Calculated properties

amorphous W72Ti28 was studied in r2SCAN meta-GGA (remark: a learned potential made the glass; some cells are partly ordered), where its harmonic heat capacity (500 K) equals 0.168 J/(g K) and its harmonic heat capacity (600 K) equals 0.169 J/(g K).